Task: estimate the vdW-DF-cx result for Ca2PdAuP2 (P-6m2).
Answer: formation energy per atom -1.0 eV atom⁻¹

Task: estimate the PBEsol result for Rb$_{5}$H$_{4}$Cl (Immm).
Answer: Debye temperature (elastic) 192.5 K